HSE06 gives a substitutional palladium impurity at the silicon site in zircon-type HfSiO<sub>4</sub> an emission width at 300 K (hole capture at charge -2) of 0.67 eV.
RPBE at r2SCAN's lattice gives interstitial hydrogen next to a substitutional oxygen impurity at the arsenic site in GaAs (charge +2, Cs symmetry, local vibrational mode: the 3rd highest of 5, a bend or wag of H across its bond to O) a harmonic wavenumber (64-site cell, one k-point) of 552 cm-1.